HSE06 predicts that interstitial H near the Al2O3/In-terminated InP(001) interface (9.1 Å into the InP from interface 1, the upper cation-terminated (001) face of InP against Al2O3, bonded to 1 P at charge +1, bonded to 1 In at charge -1) (remark: one site in one model; one charge is only metastable; this method missed its lab check) has a thermodynamic charge-state transition energy (+1/0) from the valence band top of InP of 1.56 eV, an Ec − E(+1/0), InP of -0.24 eV, a +1/0 trap level above the valence band edge of amorphous Al2O3 of 3.36 eV and a (+1/0) charge transition level below the CBM of amorphous Al2O3 of 2.08 eV.